r2SCAN with HSE06 band edges run on pyrochlore lanthanum hafnium oxide, native La interstitial (remark: further charges may be stable) finished: number of unpaired spins in charge state +3 = 0.00, number of unpaired spins in charge state +2 = 1, number of unpaired spins in charge state +1 = 2
r2SCAN with HSE06 band edges run on BaZn2(AsO4)2 [P21/c], substitutional Cr on the Zn site, site 4e at 0.08 0.69 0.06 (remark: further charges may be stable) finished: zero-phonon transition energy for electron capture by the q = +2 defect = 3.19 eV, lattice reorganization energy λ (e⁻ capture, initial q = +2) = 1.32 eV, avg. phonon energy (e⁻ capture at q = +2) = 84 meV, classical barrier for nonradiative electron capture in the +2 charge state = 0.66 eV, vertical emission energy for radiative electron capture by the +2 state = 1.87 eV, luminescence band width at room temperature for capture of an electron by the defect with charge +2 = 0.81 eV